First-principles data

| Crystal | Space group | Case | Method | Result |
|---|---|---|---|---|
| CdZnO2 | I-42d | - | hybrid DFT (HSE06) | calculated bandgap 1.47 eV |
| Ac$_{2}$O$_{3}$ | P$\bar{3}$m1, no. 164 | - | hybrid DFT (HSE06) | magnetic moment per atom 0.00 μB per atom |
| Cu$_{3}$Al | Pmmn, no. 59 | - | DFT (r2SCAN) | magnetic moment per atom 0.00 μB per atom |
| Ca$_{2}$Ti$_{3}$O$_{8}$ | C2/m, no. 12 | - | DD-r2SCANH | bandgap difference (lowest direct − fundamental, DD-r2SCANH) 0.21 eV |
| inverse spinel Mg$_{2}$SnO$_{4}$ | Imma, no. 74 | - | hybrid DFT (HSE06) | volume per atom 11.5 Å3/atom |
| CoP$_{2}$ | Pnnm, no. 58 | compare: structure | RPBE | volume V from the Hammer–Hansen–Nørskov functional (RPBE) 13.36 Å3/atom; RPBE formation energy -0.449 eV/atom |
| Be$_{2}$VO$_{3}$F$_{3}$ | C2, no. 5 | - | r2SCAN, of the electrons alone, at long wavelengths | optical refractive index 1.548; linear birefringence 0.113 |
| CsKLiGaF$_{6}$ | P4/nmm, no. 129 | - | DFT (r2SCAN) | low-frequency dielectric constant 7.6 |
| LuYMg$_{2}$Hg$_{4}$ | P4/mmm, no. 123 | - | DFT (r2SCAN) | r2SCAN resistivity of a square wire of width 8 nm at 300 K 24.7 μΩ-cm |
| CuZrTe$_{2}$ | P$\bar{3}$m1, no. 164 | - | DFT (r2SCAN) | magnetic moment per atom 0.00 μB per atom |
| PdAgPb$_{4}$ | I422, no. 97 | - | anisotropic Eliashberg theory in PBEsol | anisotropic Eliashberg T$_{c}$ 1.5 K |
| half-Heusler VFeSb | - | - | DFT (r2SCAN) | largest atomic magnetic moment 1.81 Bohr magnetons; saturation magnetization 0.00 T; abs(P(E$_{F}$)) 97 % |